| Crystal | System | Method | Mean coordination bond length ⟨Al–O(carboxyl)⟩ [Å] | avg. d(Al–N_amine) [Å] | d_avg(Al–OH₂) [Å] | Number of solute–outer water hydrogen bonds with the solute as donor | Number of hydrogen bonds accepted from outer-sphere water molecules |
|---|---|---|---|---|---|---|---|
| aqueous [Al(C2H4NO2)(H2O)4]²⁺ | octahedral, singlet, ligand bound by 1 amine N and 1 carboxyl O; ligand, in any protonation state: glycinate | B3LYP-D4/C-PCM with 12 explicit outer waters | 1.880 | 2.030 | 1.910 | 9 | 3 |